Relaxed structures from a DFT study of these cases:
- tricarbonyl(trimethylenemethane)ruthenium adsorbed on a full inhibitor layer of butyl(dimethylamino)dimethylsilane (bound by SiMe2(nBu)(NMe2) → SiC8H20N* + ½ H2; 1.9 per nm²) on bare Ru(0001)
- the reaction Ru(tmm)(CO)3 → Ru(tmm)(CO)2* + CO* (Ru(tmm)(CO)3 = tricarbonyl(trimethylenemethane)ruthenium) at a full inhibitor layer of butyl(dimethylamino)dimethylsilane (bound by SiMe2(nBu)(NMe2) → SiC8H20N* + ½ H2; 1.9 per nm²) on bare Ru(0001)
- the reaction Ru(tmm)(CO)3 → C7H5O3Ru* + H* (by C-H scission; Ru(tmm)(CO)3 = tricarbonyl(trimethylenemethane)ruthenium) at a full inhibitor layer of butyl(dimethylamino)dimethylsilane (bound by SiMe2(nBu)(NMe2) → SiC8H20N* + ½ H2; 1.9 per nm²) on bare Ru(0001)
- the reaction Ru(tmm)(CO)3 → Ru(tmm)(CO)3* (between the inhibitors; Ru(tmm)(CO)3 = tricarbonyl(trimethylenemethane)ruthenium) at a full inhibitor layer of butyl(dimethylamino)dimethylsilane (bound by SiMe2(nBu)(NMe2) → SiC8H20N* + ½ H2; 1.9 per nm²) on bare Ru(0001)
- tricarbonyl(trimethylenemethane)ruthenium adsorbed on a full inhibitor layer of butyl(dimethylamino)dimethylsilane (bound by SiMe2(nBu)(NMe2) → SiC8H20N* + ½ H2; 1.9 per nm²), less one molecule per cell, on bare Ru(0001)
- the reaction Ru(tmm)(CO)3 → Ru(tmm)(CO)2* + CO* (Ru(tmm)(CO)3 = tricarbonyl(trimethylenemethane)ruthenium) at a full inhibitor layer of butyl(dimethylamino)dimethylsilane (bound by SiMe2(nBu)(NMe2) → SiC8H20N* + ½ H2; 1.9 per nm²), less one molecule per cell, on bare Ru(0001)

They can include metastable forms and reference structures, such as a clean host or a free molecule. Learned potentials proposed many of the starting structures, and made any amorphous part.

A slab (C31H66N3O3Ru101Si3), relaxed in r2SCAN+rVV10 with the first 50 atoms held:
207
Lattice="13.485 0 0 -6.7425 11.6784 0 0 0 30" pbc="T T F"
Ru 0 1.557 6
Ru 2.697 1.557 6
Ru 5.394 1.557 6
Ru 8.091 1.557 6
Ru 10.788 1.557 6
Ru -1.349 3.893 6
Ru 1.348 3.893 6
Ru 4.045 3.893 6
Ru 6.742 3.893 6
Ru 9.439 3.893 6
Ru -2.697 6.229 6
Ru 0 6.229 6
Ru 2.697 6.229 6
Ru 5.394 6.229 6
Ru 8.091 6.229 6
Ru -4.046 8.564 6
Ru -1.349 8.564 6
Ru 1.348 8.564 6
Ru 4.045 8.564 6
Ru 6.742 8.564 6
Ru -5.394 10.9 6
Ru -2.697 10.9 6
Ru 0 10.9 6
Ru 2.697 10.9 6
Ru 5.394 10.9 6
Ru 1.348 0.779 8.126
Ru 4.045 0.779 8.126
Ru 6.742 0.779 8.126
Ru 9.439 0.779 8.126
Ru 12.136 0.779 8.126
Ru 0 3.114 8.126
Ru 2.697 3.114 8.126
Ru 5.394 3.114 8.126
Ru 8.091 3.114 8.126
Ru 10.788 3.114 8.126
Ru -1.349 5.45 8.126
Ru 1.348 5.45 8.126
Ru 4.045 5.45 8.126
Ru 6.742 5.45 8.126
Ru 9.439 5.45 8.126
Ru -2.697 7.786 8.126
Ru 0 7.786 8.126
Ru 2.697 7.786 8.126
Ru 5.394 7.786 8.126
Ru 8.091 7.786 8.126
Ru -4.046 10.121 8.126
Ru -1.349 10.121 8.126
Ru 1.348 10.121 8.126
Ru 4.045 10.121 8.126
Ru 6.742 10.121 8.126
Ru 5.391 1.56 10.248
Ru -1.35 3.9 10.248
Ru 6.728 3.886 10.248
Ru 9.44 3.88 10.234
Ru -2.684 6.233 10.223
Ru 0.015 6.232 10.235
Ru 8.074 6.244 10.227
Ru 4.037 8.566 10.24
Ru 6.754 8.576 10.247
Ru -5.394 10.902 10.236
Ru -2.678 10.888 10.249
Ru 0 1.538 10.255
Ru 2.7 1.561 10.252
Ru 8.089 1.551 10.258
Ru 10.792 1.551 10.262
Ru 1.338 3.891 10.255
Ru 4.038 3.898 10.253
Ru 2.697 6.228 10.25
Ru 5.372 6.225 10.256
Ru -4.052 8.559 10.252
Ru -1.341 8.555 10.261
Ru 1.35 8.552 10.257
Ru 0.001 10.888 10.256
Ru 2.692 10.91 10.253
Ru 5.403 10.912 10.257
Ru 4.04 0.728 12.304
Ru 1.36 0.777 12.279
Ru 6.768 0.761 12.282
Ru 9.418 0.758 12.294
Ru 0.004 3.083 12.285
Ru 2.658 3.114 12.291
Ru 5.348 3.097 12.329
Ru 8.076 3.086 12.304
Ru 10.805 3.178 12.315
Ru 1.378 5.414 12.342
Ru 9.367 5.42 12.268
Ru 6.714 5.456 12.26
Ru -2.701 7.734 12.327
Ru 2.703 7.798 12.288
Ru 5.394 7.797 12.254
Ru -4.051 10.139 12.285
Ru 1.342 10.111 12.304
Ru 4.042 10.11 12.304
Ru 6.684 10.12 12.34
Ru 12.144 0.804 12.39
Ru -1.364 5.411 12.385
Ru 4.015 5.449 12.395
Ru 0.022 7.824 12.357
Ru 8.122 7.768 12.362
Ru -1.321 10.149 12.373
C 0.029 6.149 13.694
C 9.16 4.369 14.051
H -2.581 8.706 14.091
C 5.49 9.734 14.125
H 4.354 9.934 14.214
C -2.161 10.922 14.209
H 4.3 0.337 14.286
C 5.221 2.895 14.447
O 8.316 3.54 14.44
H 5.834 6.955 14.37
C 8.37 7.813 14.511
H -3.117 10.428 14.492
H 6.366 5.267 14.578
C -2.625 7.749 14.641
H 5.58 8.74 14.58
N 12.093 0.883 14.654
H 4.954 1.874 14.708
H 10.302 2.014 14.675
H -0.948 2.954 14.711
H 1.852 3.744 14.676
Ru -2.847 5.342 14.653
N 4.265 5.593 14.684
H 3.482 7.555 14.744
H 8.329 8.9 14.652
H 10.066 0.257 14.826
H 0.462 1.875 14.778
H 6.254 3.022 14.779
H -5.052 11.589 14.835
C 5.644 6.03 14.917
O 0.112 6.196 14.905
H 1.379 10.099 14.919
H 7.512 7.39 15.023
H 1.288 8.338 15.038
H 7.319 0.864 15.133
C 10.702 1.101 15.121
C -0.561 2.011 15.119
H 2.321 6.274 15.159
C -3.874 7.345 15.163
H -1.715 7.587 15.209
C 3.355 6.593 15.265
Si 6.035 11.03 15.347
Si 4.146 3.965 15.467
H 2.343 2.368 15.631
C 2.358 3.466 15.617
C 1.156 9.266 15.601
C -5.635 11.254 15.699
Si -1.12 10.799 15.841
C 6.774 0.594 16.049
H 5.842 6.22 15.981
H -5.205 10.311 16.045
C -2.368 4.338 16.115
N -0.183 9.381 16.132
H 10.657 1.217 16.208
H -0.576 2.094 16.213
H 6.133 1.455 16.259
C 9.617 6.451 16.27
H 3.576 6.759 16.329
H 1.912 9.287 16.406
H 1.234 0.298 16.51
H 0.526 4.19 16.526
H 8.665 6.055 16.612
H 6.616 8.408 16.671
C 1.564 4.014 16.821
H 8.712 2.342 16.891
H -0.223 7.416 16.893
H 1.853 11.496 16.944
H -3.125 6.589 17.048
H 4.218 10.491 16.977
H 3.747 0.135 17.082
O 11.283 3.739 17.099
H 1.939 4.999 17.121
C 5.259 10.829 17.064
C 7.745 0.447 17.227
C 4.867 4.108 17.203
H 5.939 4.317 17.18
C -0.428 8.443 17.212
H -3.103 10.059 17.185
C -2.405 10.9 17.205
H 5.072 8.11 17.447
H 11.948 0.162 17.488
H -1.464 8.495 17.543
C 6.089 8.478 17.63
C 8.26 1.795 17.726
H 4.749 3.141 17.701
H 1.136 2.131 17.763
H 4.378 4.856 17.834
H 7.404 2.399 18.049
C 1.582 3.095 18.038
H 0.215 8.66 18.081
C 6.013 9.937 18.056
H 0.517 11.603 18.063
H 7.029 10.32 18.206
H -1.94 10.929 18.194
H 2.613 2.876 18.33
H 6.805 6.546 18.34
H 10.124 1.074 18.571
C 6.788 7.593 18.652
H 7.823 7.911 18.799
C 9.252 1.662 18.872
H -0.217 3.89 18.942
H 5.524 9.993 19.036
H 9.615 2.635 19.206
C 0.821 3.689 19.215
H 1.271 4.634 19.53
H 6.284 7.642 19.62
H 8.797 1.154 19.727
H 0.822 3.017 20.076

A slab (C31H66N3O3Ru101Si3), relaxed in r2SCAN+rVV10 with the first 50 atoms held:
207
Lattice="13.485 0 0 -6.7425 11.6784 0 0 0 30" pbc="T T F"
Ru 0 1.557 6
Ru 2.697 1.557 6
Ru 5.394 1.557 6
Ru 8.091 1.557 6
Ru 10.788 1.557 6
Ru -1.349 3.893 6
Ru 1.348 3.893 6
Ru 4.045 3.893 6
Ru 6.742 3.893 6
Ru 9.439 3.893 6
Ru -2.697 6.229 6
Ru 0 6.229 6
Ru 2.697 6.229 6
Ru 5.394 6.229 6
Ru 8.091 6.229 6
Ru -4.046 8.564 6
Ru -1.349 8.564 6
Ru 1.348 8.564 6
Ru 4.045 8.564 6
Ru 6.742 8.564 6
Ru -5.394 10.9 6
Ru -2.697 10.9 6
Ru 0 10.9 6
Ru 2.697 10.9 6
Ru 5.394 10.9 6
Ru 1.348 0.779 8.126
Ru 4.045 0.779 8.126
Ru 6.742 0.779 8.126
Ru 9.439 0.779 8.126
Ru 12.136 0.779 8.126
Ru 0 3.114 8.126
Ru 2.697 3.114 8.126
Ru 5.394 3.114 8.126
Ru 8.091 3.114 8.126
Ru 10.788 3.114 8.126
Ru -1.349 5.45 8.126
Ru 1.348 5.45 8.126
Ru 4.045 5.45 8.126
Ru 6.742 5.45 8.126
Ru 9.439 5.45 8.126
Ru -2.697 7.786 8.126
Ru 0 7.786 8.126
Ru 2.697 7.786 8.126
Ru 5.394 7.786 8.126
Ru 8.091 7.786 8.126
Ru -4.046 10.121 8.126
Ru -1.349 10.121 8.126
Ru 1.348 10.121 8.126
Ru 4.045 10.121 8.126
Ru 6.742 10.121 8.126
Ru 5.403 1.551 10.247
Ru -1.359 3.896 10.249
Ru 1.347 3.9 10.236
Ru 9.437 3.878 10.243
Ru -2.667 6.235 10.21
Ru 0.014 6.228 10.214
Ru 8.074 6.235 10.223
Ru -4.042 8.538 10.25
Ru 1.363 8.565 10.236
Ru 4.04 8.555 10.243
Ru 6.757 8.573 10.241
Ru -5.388 10.908 10.237
Ru 0.003 10.909 10.237
Ru 5.403 10.912 10.249
Ru 0.002 1.544 10.263
Ru 2.688 1.57 10.262
Ru 8.082 1.553 10.269
Ru 10.796 1.554 10.261
Ru 4.034 3.898 10.26
Ru 6.743 3.88 10.261
Ru 2.689 6.219 10.258
Ru 5.376 6.22 10.261
Ru -1.362 8.545 10.257
Ru -2.694 10.9 10.262
Ru 2.697 10.912 10.258
Ru 1.353 0.752 12.291
Ru 4.002 0.774 12.292
Ru 9.451 0.783 12.289
Ru 0.014 3.113 12.283
Ru 5.377 3.077 12.297
Ru 8.089 3.089 12.34
Ru 10.822 3.165 12.323
Ru -1.29 5.399 12.3
Ru 1.332 5.413 12.289
Ru 9.386 5.425 12.266
Ru 6.724 5.451 12.266
Ru 8.078 7.731 12.334
Ru 2.699 7.776 12.282
Ru 5.403 7.807 12.265
Ru -4.034 10.093 12.312
Ru -1.307 10.125 12.275
Ru 1.36 10.126 12.308
Ru 4.059 10.102 12.29
Ru 6.697 10.13 12.318
Ru 6.748 0.723 12.391
Ru 12.147 0.791 12.399
Ru 2.737 3.105 12.353
Ru 4.018 5.473 12.392
Ru 0.037 7.742 12.432
Ru -2.737 7.796 12.425
C 9.382 4.379 14.022
C 5.49 9.597 14.028
C 0.04 11.021 14.049
C 3.913 2.701 14.104
H -0.725 10.169 14.114
H 5.061 2.837 14.184
C -3.161 8.966 14.225
H -3.895 9.843 14.197
H 4.364 9.842 14.173
H 1.029 10.445 14.207
C 0.124 7.559 14.262
H 5.563 8.571 14.438
H 3.781 1.696 14.534
O 8.535 3.581 14.473
Ru -2.562 5.395 14.489
C 8.258 7.613 14.473
H 5.987 6.538 14.557
N 12.14 0.737 14.697
H 6.151 4.775 14.701
N 4.154 5.533 14.7
H 3.761 7.616 14.685
H 10.081 0.235 14.794
H 0.53 1.691 14.83
H -0.861 2.785 14.786
C -3.814 7.82 14.798
H 7.67 8.473 14.803
H -2.28 9.286 14.771
H 10.436 1.974 14.872
H 7.891 6.701 14.939
H 1.101 4.737 15.045
C 5.582 5.649 15.045
H -5.014 11.519 14.954
H -2.646 11.574 15.148
C 10.77 0.987 15.198
C -0.491 1.834 15.183
H 2.388 6.612 15.16
C 3.464 6.721 15.244
Si 6.07 10.84 15.299
Si 3.445 4.003 15.369
O 0.184 7.466 15.423
C -5.618 11.07 15.745
H 6.864 2.238 15.814
C -3.147 7.006 15.772
H 1.237 3.257 15.934
C 1.665 4.26 15.858
Si -0.291 11.496 15.876
H 8.348 1.391 16.039
C -1.894 4.59 16.003
H -5.165 10.112 16.008
H 5.736 5.753 16.127
H 2.222 10.549 16.123
C -2.143 11.603 16.117
H -2.242 7.434 16.204
H 10.731 0.957 16.295
H -0.505 1.897 16.28
H 3.727 6.875 16.3
C 7.306 1.401 16.368
H 9.679 6.554 16.513
H 1.18 0.03 16.633
H 4.317 0.853 16.614
H 5.958 8.296 16.702
H 1.951 8.906 16.718
H -2.549 10.777 16.701
H 5.417 3.415 16.788
H 4.193 10.182 16.76
H 9.307 3.301 16.924
C 1.717 9.966 16.897
N 0.294 10.201 16.862
C 5.261 10.345 16.926
C 4.366 3.637 16.962
O -1.555 4.106 17.005
H 0.534 5.597 17.119
C 1.434 4.984 17.204
H 3.924 2.766 17.448
H 2.244 5.687 17.431
C 5.874 9.056 17.492
H 4.306 4.464 17.676
H 5.336 11.147 17.671
H -0.156 8.364 17.766
H 6.9 9.243 17.828
H -1.478 9.529 17.776
C 7.218 1.619 17.885
H 7.108 3.772 17.948
C -0.399 9.429 17.868
H 2.159 10.249 17.866
C 9.181 3.24 18.005
H 6.181 1.493 18.22
H 0.458 3.34 18.173
H 4.051 8.257 18.301
H 7.788 0.828 18.387
H 9.839 2.448 18.376
C 7.73 2.976 18.369
C 1.262 4.047 18.395
H 9.536 4.18 18.429
H 5.779 6.42 18.404
H 2.169 3.455 18.548
C 5.073 8.458 18.645
H -0.115 9.742 18.885
C 5.697 7.18 19.187
H 4.982 9.201 19.444
H 7.6 3.032 19.456
H 0.004 5.379 19.542
H 6.706 7.364 19.565
C 0.928 4.811 19.668
H 1.722 5.521 19.92
H 5.108 6.754 20.001
H 0.796 4.141 20.52

A slab (C24H60N3Ru100Si3), relaxed in r2SCAN+rVV10 with the first 50 atoms held:
190
Lattice="13.485 0 0 -6.7425 11.6784 0 0 0 27.5" pbc="T T F"
Ru 0 1.557 6
Ru 2.697 1.557 6
Ru 5.394 1.557 6
Ru 8.091 1.557 6
Ru 10.788 1.557 6
Ru -1.349 3.893 6
Ru 1.348 3.893 6
Ru 4.045 3.893 6
Ru 6.742 3.893 6
Ru 9.439 3.893 6
Ru -2.697 6.229 6
Ru 0 6.229 6
Ru 2.697 6.229 6
Ru 5.394 6.229 6
Ru 8.091 6.229 6
Ru -4.046 8.564 6
Ru -1.349 8.564 6
Ru 1.348 8.564 6
Ru 4.045 8.564 6
Ru 6.742 8.564 6
Ru -5.394 10.9 6
Ru -2.697 10.9 6
Ru 0 10.9 6
Ru 2.697 10.9 6
Ru 5.394 10.9 6
Ru 1.348 0.779 8.126
Ru 4.045 0.779 8.126
Ru 6.742 0.779 8.126
Ru 9.439 0.779 8.126
Ru 12.136 0.779 8.126
Ru 0 3.114 8.126
Ru 2.697 3.114 8.126
Ru 5.394 3.114 8.126
Ru 8.091 3.114 8.126
Ru 10.788 3.114 8.126
Ru -1.349 5.45 8.126
Ru 1.348 5.45 8.126
Ru 4.045 5.45 8.126
Ru 6.742 5.45 8.126
Ru 9.439 5.45 8.126
Ru -2.697 7.786 8.126
Ru 0 7.786 8.126
Ru 2.697 7.786 8.126
Ru 5.394 7.786 8.126
Ru 8.091 7.786 8.126
Ru -4.046 10.121 8.126
Ru -1.349 10.121 8.126
Ru 1.348 10.121 8.126
Ru 4.045 10.121 8.126
Ru 6.742 10.121 8.126
Ru -1.355 3.89 10.244
Ru 1.334 3.893 10.224
Ru -4.047 8.561 10.242
Ru -1.349 8.561 10.246
Ru 4.041 8.552 10.233
Ru 6.758 8.567 10.244
Ru -5.385 10.903 10.22
Ru -0.003 10.914 10.227
Ru 5.399 10.912 10.245
Ru -0.008 1.552 10.256
Ru 2.689 1.573 10.258
Ru 5.407 1.552 10.25
Ru 8.084 1.552 10.259
Ru 10.797 1.552 10.264
Ru 4.033 3.907 10.26
Ru 6.746 3.892 10.26
Ru 9.439 3.885 10.259
Ru -2.697 6.227 10.255
Ru -0.005 6.233 10.253
Ru 2.702 6.222 10.274
Ru 5.391 6.217 10.267
Ru 8.085 6.223 10.259
Ru 1.355 8.563 10.252
Ru -2.698 10.894 10.266
Ru 2.692 10.905 10.258
Ru 1.354 0.753 12.278
Ru 3.994 0.763 12.289
Ru 9.441 0.807 12.297
Ru -0.007 3.116 12.277
Ru 2.725 3.093 12.327
Ru 5.385 3.095 12.315
Ru 8.097 3.096 12.309
Ru 10.778 3.134 12.301
Ru 1.319 5.448 12.3
Ru 6.782 5.446 12.302
Ru 9.443 5.435 12.309
Ru -1.359 5.453 12.302
Ru 0.006 7.74 12.294
Ru -2.704 7.773 12.302
Ru 2.66 7.787 12.293
Ru 5.442 7.802 12.289
Ru 8.138 7.763 12.3
Ru -4.055 10.102 12.291
Ru -1.36 10.103 12.324
Ru 1.34 10.114 12.331
Ru 4.055 10.087 12.288
Ru 6.722 10.106 12.306
Ru 6.743 0.749 12.398
Ru 12.152 0.794 12.412
Ru 4.055 5.488 12.401
C 5.542 9.529 13.996
C -0.053 10.964 13.977
C 3.79 2.748 14.148
H -0.916 10.176 14.133
H 4.922 2.887 14.249
H 4.422 9.747 14.172
H 0.903 10.307 14.16
H 1.299 5.385 14.436
H 5.681 8.496 14.388
H 3.626 1.753 14.589
N 12.194 0.652 14.737
N 4.151 5.57 14.734
H 6.136 6.315 14.764
H -4.942 11.559 14.758
H 10.399 1.73 14.861
H 0.488 1.774 14.943
H 6.022 4.564 14.924
H 2.552 6.968 14.92
H 3.443 11.648 14.861
H -1.016 2.713 15.023
H 0.768 3.84 15.001
H 4.166 7.663 15.011
C 10.811 0.786 15.233
C 5.549 5.505 15.213
Si 6.208 10.756 15.234
C -0.536 1.774 15.319
Si 3.205 4.124 15.273
C 1.407 4.674 15.288
C 3.564 6.805 15.297
H 8.397 1.505 15.504
H 6.845 2.251 15.455
H -4.973 9.959 15.46
C -5.445 10.946 15.512
H -2.654 11.291 15.474
H 9.204 3.693 15.762
H 0.212 8.443 15.817
Si -0.196 11.583 15.778
C 7.44 1.525 16.03
H 2.369 9.682 16.052
C 4.741 0.024 16.248
H 0.04 6.065 16.191
H 10.782 0.798 16.331
H 5.591 5.609 16.306
H 4.45 1.061 16.42
H -0.524 1.718 16.418
H 3.542 6.765 16.396
C 0.823 5.374 16.527
H -5.25 11.368 16.505
H 6.255 8.206 16.638
H -1.239 9.106 16.586
C -0.155 9.017 16.686
C 9.299 3.832 16.843
H 4.451 10.043 16.823
N 0.473 10.325 16.786
C 1.905 10.189 16.92
C 5.524 10.235 16.915
C 3.715 3.731 17.043
H 9.574 4.877 17.007
H 1.575 5.997 17.024
H 2.375 11.166 17.032
H 4.77 3.457 17.113
H -0.633 3.907 17.086
H 10.131 3.211 17.192
H 7.195 4.098 17.178
H -2.181 11.152 17.175
H 3.135 2.878 17.406
C 6.216 8.966 17.431
C 7.606 2.01 17.473
C 8.01 3.483 17.577
C 0.208 4.428 17.551
H 0.056 8.425 17.585
H 3.533 4.562 17.732
H 7.26 9.183 17.68
H 5.632 11.038 17.657
H 0.933 3.658 17.837
H 2.151 9.594 17.809
H 8.354 1.393 17.985
H 6.672 1.86 18.029
H 6.277 6.333 18.384
H 4.49 8.116 18.385
H -1.017 5.928 18.52
H 8.104 3.751 18.635
C 5.528 8.354 18.648
C -0.279 5.168 18.79
C 6.234 7.105 19.157
H 0.547 5.674 19.296
H 7.263 7.328 19.449
H 5.473 9.104 19.444
H -0.746 4.491 19.507
H 5.727 6.678 20.024

A slab (C24H60N3Ru100Si3), relaxed in r2SCAN+rVV10 with the first 50 atoms held:
190
Lattice="13.485 0 0 -6.7425 11.6784 0 0 0 27.5" pbc="T T F"
Ru 0 1.557 6
Ru 2.697 1.557 6
Ru 5.394 1.557 6
Ru 8.091 1.557 6
Ru 10.788 1.557 6
Ru -1.349 3.893 6
Ru 1.348 3.893 6
Ru 4.045 3.893 6
Ru 6.742 3.893 6
Ru 9.439 3.893 6
Ru -2.697 6.229 6
Ru 0 6.229 6
Ru 2.697 6.229 6
Ru 5.394 6.229 6
Ru 8.091 6.229 6
Ru -4.046 8.564 6
Ru -1.349 8.564 6
Ru 1.348 8.564 6
Ru 4.045 8.564 6
Ru 6.742 8.564 6
Ru -5.394 10.9 6
Ru -2.697 10.9 6
Ru 0 10.9 6
Ru 2.697 10.9 6
Ru 5.394 10.9 6
Ru 1.348 0.779 8.126
Ru 4.045 0.779 8.126
Ru 6.742 0.779 8.126
Ru 9.439 0.779 8.126
Ru 12.136 0.779 8.126
Ru 0 3.114 8.126
Ru 2.697 3.114 8.126
Ru 5.394 3.114 8.126
Ru 8.091 3.114 8.126
Ru 10.788 3.114 8.126
Ru -1.349 5.45 8.126
Ru 1.348 5.45 8.126
Ru 4.045 5.45 8.126
Ru 6.742 5.45 8.126
Ru 9.439 5.45 8.126
Ru -2.697 7.786 8.126
Ru 0 7.786 8.126
Ru 2.697 7.786 8.126
Ru 5.394 7.786 8.126
Ru 8.091 7.786 8.126
Ru -4.046 10.121 8.126
Ru -1.349 10.121 8.126
Ru 1.348 10.121 8.126
Ru 4.045 10.121 8.126
Ru 6.742 10.121 8.126
Ru 0.004 1.549 10.25
Ru 5.401 1.542 10.236
Ru 10.798 1.562 10.248
Ru 1.345 3.904 10.244
Ru 6.754 3.889 10.236
Ru -2.694 6.22 10.24
Ru 8.091 6.233 10.249
Ru -4.061 8.56 10.234
Ru -1.332 8.559 10.247
Ru 6.754 8.565 10.205
Ru -2.681 10.9 10.246
Ru 0.004 10.896 10.224
Ru 2.701 10.898 10.246
Ru 2.685 1.566 10.266
Ru 8.088 1.557 10.252
Ru -1.348 3.896 10.252
Ru 4.034 3.906 10.252
Ru 9.442 3.889 10.254
Ru 0.005 6.241 10.273
Ru 2.701 6.212 10.266
Ru 5.378 6.222 10.283
Ru 1.344 8.556 10.261
Ru 4.047 8.565 10.255
Ru -5.415 10.897 10.266
Ru 5.403 10.893 10.258
Ru 6.783 0.746 12.289
Ru 1.336 0.773 12.304
Ru 4.018 0.79 12.304
Ru 9.407 0.782 12.284
Ru 0.022 3.133 12.289
Ru 5.418 3.064 12.27
Ru 8.11 3.11 12.291
Ru 10.773 3.162 12.284
Ru -1.346 5.426 12.297
Ru 1.345 5.428 12.304
Ru 6.778 5.415 12.288
Ru 9.439 5.453 12.304
Ru 8.113 7.746 12.344
Ru -2.728 7.783 12.296
Ru 2.707 7.786 12.293
Ru 5.388 7.796 12.322
Ru -4.011 10.141 12.297
Ru -1.393 10.091 12.32
Ru 1.375 10.136 12.277
Ru 3.986 10.112 12.292
Ru 12.098 0.817 12.393
Ru 2.744 3.091 12.357
Ru 4.053 5.441 12.429
Ru 0.022 7.807 12.396
Ru 6.725 10.162 12.506
C 6.868 8.529 13.75
C 4.037 2.424 13.996
C -2.55 9.331 13.998
H 5.205 2.541 14.06
H 5.797 8.091 14.068
H -2.849 8.224 14.17
H 3.927 1.367 14.374
H -3.441 9.893 14.387
N 11.937 0.939 14.595
H 6.318 6.133 14.603
H 2.032 7.753 14.601
H 10.038 0.004 14.747
H 10.009 1.783 14.709
H 0.078 2.268 14.726
H 6.413 4.36 14.671
H 7.343 8.481 14.739
Si 6.174 11.039 14.656
N 4.445 5.167 14.831
N -0.035 8.08 14.759
H -1.513 3.02 14.928
H 1.598 9.428 14.914
H 0.416 11.256 14.887
H 0.301 6.01 14.951
H -1.396 6.473 15.032
H 1.608 0.539 15.145
C 10.554 0.907 15.089
H 1.427 4.121 15.087
C 5.9 5.237 15.078
C -0.913 2.131 15.162
H 4.144 7.223 15.196
C 1.344 8.396 15.16
H 5.553 0.09 15.253
C -0.388 6.766 15.338
Si -1.192 9.39 15.281
Si 3.757 3.597 15.412
H 4.257 9.585 15.424
H 2.736 6.191 15.468
C 3.811 6.258 15.585
C -0.406 11.075 15.593
C -5.765 11.486 15.663
H -5.161 10.581 15.783
C 5.124 10.043 15.921
H 1.676 2.659 15.973
C 1.972 3.715 15.95
H 10.523 0.939 16.187
H 6.125 5.301 16.152
H 1.502 8.225 16.235
H -0.818 2.047 16.255
H 6.007 8.088 16.301
H -0.325 6.785 16.434
H 5.831 2.723 16.467
H 4.706 10.816 16.58
H 0.734 0.188 16.661
H 4.063 6.202 16.655
C 4.841 3.009 16.832
H -2.569 7.958 16.811
C 5.792 9.016 16.839
C -1.978 8.871 16.912
H 2.042 10.76 16.866
H 6.995 0.861 17.014
C 0.014 11.469 17.016
H 0.391 4.344 17.247
C 1.488 4.39 17.242
H 1.736 5.455 17.23
H 6.76 9.389 17.195
H -2.659 9.669 17.225
H 4.395 2.126 17.297
H 4.982 3.757 17.616
C 1.216 10.727 17.586
H 3.934 8.364 17.707
H -1.257 8.725 17.721
H 0.973 9.668 17.722
H -0.832 11.357 17.705
H 2.121 1.686 17.981
C 4.927 8.679 18.052
H 5.685 6.672 18.375
H 0.556 2.161 18.634
C 1.989 3.786 18.554
H 3.07 3.916 18.64
H 4.765 9.591 18.637
C 1.635 2.315 18.729
H 8.71 0.681 18.797
C 5.541 7.601 18.934
C 1.673 11.314 18.915
H 6.521 7.911 19.304
H 2.527 10.769 19.321
H 1.55 4.36 19.376
H 1.938 1.95 19.712
H 0.87 11.28 19.656
H 4.913 7.376 19.799
